First-principles data

monoclinic Sr₅MnS₆ in C2/m; r²SCAN+rVV10; elastic shear modulus: 34.5 GPa; Young's modulus of elasticity: 86.1 GPa; transverse contraction ratio: 0.25; theoretical density: 3.72 g/cc; bulk modulus: 57.4 GPa; A^U: 0.31
orthorhombic BaRh₂Ge₄S₆ in Pbca; r2SCAN meta-GGA; elastic shear modulus: 49.5 GPa; Young's modulus of elasticity: 123 GPa; transverse contraction ratio: 0.24; theoretical density: 5.27 g/cc; bulk modulus: 79.6 GPa; A^U: 0.56; vs expt.: BaRh2Ge4S6 (orthorhombic): density 5.36 g/cm³ (calculated from X-ray cell)
orthorhombic Cs₂Al₂Si₃O₁₀ in Fdd2; r2SCAN meta-GGA; elastic shear modulus: 23.6 GPa; Young's modulus of elasticity: 56.6 GPa; transverse contraction ratio: 0.20; theoretical density: 3.35 g/cc; bulk modulus: 30.5 GPa; A^U: 1.1
barbosalite (Fe₃(PO₄)₂(OH)₂); r²SCAN+U; elastic shear modulus: 50.4 GPa; Young's modulus of elasticity: 130 GPa; transverse contraction ratio: 0.29; theoretical density: 3.63 g/cc; bulk modulus: 102 GPa; A^U: 0.51; vs expt.: density 3.6 g/cm³ (barbosalite)
tetragonal YbBi₂O₄Cl in P4/mmm; r2SCAN meta-GGA; elastic shear modulus: 42.6 GPa; Young's modulus of elasticity: 108 GPa; transverse contraction ratio: 0.27; theoretical density: 8.71 g/cc; bulk modulus: 70.7 GPa; A^U: 1.8
monoclinic KPrP₄O₁₂ in C2/c; r2SCAN meta-GGA; elastic shear modulus: 26.0 GPa; Young's modulus of elasticity: 60.4 GPa; transverse contraction ratio: 0.16; theoretical density: 3.31 g/cc; bulk modulus: 28.8 GPa; A^U: 0.59
VCrMnSi in F-43m; r2SCAN meta-GGA; elastic shear modulus: 120 GPa; Young's modulus of elasticity: 304 GPa; transverse contraction ratio: 0.26; theoretical density: 6.57 g/cc; bulk modulus: 215 GPa; A^U: 0.50
triclinic C₄H₅IN₄O₂ in P-1; r²SCAN+rVV10; elastic shear modulus: 7.2 GPa; Young's modulus of elasticity: 18.7 GPa; transverse contraction ratio: 0.29; theoretical density: 2.43 g/cc; bulk modulus: 12.8 GPa; A^U: 4.5